1. bilayer Ruddlesden-Popper Mo₂Sr₃O₇, (001)-plane biaxial strain: +2%: DFT (PBE) average DOS within approximately ±0.4 eV of the Fermi level 0.363 states/eV per atom, avg. in-plane stress (+ = tension) 5.246 GPa